DFT results

## strontium hexaboride (Pm-3m, no. 221), (110) surface, 5.9 Å thick layer
TPSS results
remark: doubtful: it includes the strain energy of another functional's geometry
specific surface energy: 2.8 J/m^2

## K3BiAs6Se12 (P-3, no. 147), neutral Se_As center, 44-atom supercell, referenced to the pure elements
HSE06 results
remark: doubtful: it includes the strain energy of another functional's geometry
defect formation energy: 1.7 eV

## MoPtNi2 (Pnma, no. 62)
AM05 results
density of states within about 0.4 eV of the Fermi energy: 0.804 states/eV per atom

## TiMo3S6Se2 (Pm, no. 6), neutral Ti_Mo center (site 3 of 3), 24-atom supercell, referenced to the pure elements
HSE06+D3(BJ) results
remark: doubtful: it includes the strain energy of another functional's geometry
defect formation energy: -0.4 eV

## FePd5 (Cmmm, no. 65), (010) surface, 17.2 Å thick layer
HSE06 results
net spin moment: 0.9 μ_B/atom

## V2MoAu (P4/nmm, no. 129), (101) surface, 9.0 Å thick layer
BEEF-vdW results
theoretical band gap: 0.0 eV

## Nb5Pt (P-1)
GGA-PBEsol results
average volume per atom: 17 Å3/atom

## Sr2Ag3ZnAl4 (P-4m2, no. 115)
GGA-PBEsol results
density of states within about 0.4 eV of the Fermi energy: 0.475 states/eV per atom

## Y2Te3 (Fddd)
r²SCAN results
E_f: -1.7 eV per atom

## Nb2WMo6 (C2/m, no. 12)
GGA-PBEsol results
lowest q = 0 optical phonon frequency ν_opt (minus sign if imaginary): 151.1 1/cm

## sinoite (disilicon dinitride oxide), Co_Si center, substituted fraction x = 1/16
HSE06 results
unit-cell edge length a: 8.944 Å
length of lattice vector b: 5.522 Å
c-axis lattice parameter: 4.882 Å
⟨d⟩ from the doped site to its 4 NNs: 1.823 Å
relative change in mean atomic volume: 1.395 %

## Y4PdAg2Ga (R-3m, no. 166), (10-10) surface, 4.3 Å thick layer
GGA-PBEsol results
WF: 3.2 eV

## Pd6HfGe4 (P-6m2, no. 187)
r²SCAN results
average volume per atom: 16 Å3/atom

## LiLa2RuO6 (C2/m, no. 12), Re_Ru center, substituted fraction x = 1/4
AM05 results
remark: not the ground state
total magnetic moment per cell: 6.999 Bohr magnetons
largest local magnetic moment (spin contribution): 1.641 Bohr magnetons

## W2RuNi (P4/mmm), Pd substituting for Ni, 1 in 8
r²SCAN results
density of states within about 0.4 eV of the Fermi energy: 0.557 states/eV per atom

## PbSnSTe (P-1, no. 2), As_Te center (next to 4 Pb and 2 Sn), substituted fraction x = 1/8
r²SCAN-L results
remark: doubtful: it includes the strain energy of another functional's geometry
energy of substitution: 0.8 eV

## Ti2Pt9Zn (P4/mmm, no. 123), neutral V_Pt center (site 2 of 4), 24-atom supercell, referenced to the pure elements
mBEEF results
remark: doubtful: it includes the strain energy of another functional's geometry
defect formation energy: 2.3 eV

## WPt3 (Pmmn, no. 59), (100) surface, 9.1 Å thick layer
HSE06 results
WF: 5.4 eV

## La6Sn2NO (Fm-3m, no. 225)
mBEEF results
density of states within about 0.4 eV of the Fermi energy: 0.798 states/eV per atom

## ScTiTaO6 (P42nm), (100) surface, 4.7 Å film
GAM results
electron affinity (EA): 4.4 eV

## InAl2NAs2, (11-20) film, about 8 Å thick (on the ordered crystal's own axes), with Sb for the outermost As
GGA-PBEsol results
electron affinity (EA): 4.2 eV

## MgY2CoC (P4/mmm, no. 123), Pd_Co center, substituted fraction x = 1/6
r²SCAN results
density of states within about 0.4 eV of the Fermi energy: 0.573 states/eV per atom

## Zr2AuZn (P4/mmm, no. 123)
GGA-PBEsol results
compression modulus: 124 GPa

## Sc6AlN7 (R-3, no. 148), neutral V_Sc center, 28-atom supercell, referenced to the pure elements
MACE-MPA-0 (machine-learned potential) results
defect formation energy: 7.9 eV

## Zr2MoN3 (C2/m)
HSE06 results
remark: doubtful: it includes the strain energy of another functional's geometry
E_f: -1.3 eV per atom

## Y6PdBi2 (P-62m, no. 189), (10-10) surface, 7.2 Å thick layer
HSE06 results
remark: doubtful: it includes the strain energy of another functional's geometry
specific surface energy: 0.8 J/m^2

## B4P2AsSb (P-4m2, no. 115), neutral B_P center, 32 atoms per supercell
r²SCAN results
average outward movement of the atoms coordinating the defect site: -0.166 Å
maximum host-atom displacement Δr_max: 0.201 Å

## Ti2Ge (I4/mmm, no. 139)
r²SCAN results
average volume per atom: 16 Å3/atom

## Ta5W4 (I4/mmm)
r²SCAN results
unit-cell edge length a: 9.729 Å
c-axis lattice parameter: 3.225 Å
ρ_calc: 17.84 g/cm3
average nearest-neighbor distance ⟨dNN⟩: 2.767 Å
shortest interatomic contact: 2.750 Å

## In4N2PSb (Amm2, no. 38), S_Sb center, substituted fraction x = 1/4
r²SCAN+SOC results
density of states within about 0.4 eV of the Fermi energy: 0.126 states/eV per atom

## Sr5Sn2, (001)-oriented film, ca. 8 Å thick, outermost tin exchanged for aluminum
GGA-PBEsol results
WF: 2.9 eV

## MoInF6 (R-3, no. 148), W_Mo center, substituted fraction x = 1/4
HSE06 results
theoretical widest band gap in the vicinity of the Fermi level: 2.240 eV
theoretical HOMO-LUMO gap: 2.240 eV
total magnetic moment per cell: 6 Bohr magnetons
largest local magnetic moment (spin contribution): 2.018 Bohr magnetons